Crystal, Space group, Theory, Conduction-band effective mass [m_0]
LiY(CN2)2, Pbcn, r2SCAN, 1.60
RbSm2Ag3Se5, Cmcm, r2SCAN+rVV10, 0.24
RbCo2RhCl8, R-3, r2SCAN+U+rVV10, 16.00
Rb3NiO3, C2/m, r2SCAN+U, 40.00
Bi2NiRuO6, P21/c, r2SCAN+U, 9.50
Ba2GdNbO6, I4/m, r2SCAN, 0.74
Cu2GaAlTe4, I-42m, r2SCAN+rVV10, 0.21
SrMnOS, Cmc21, r2SCAN, 0.94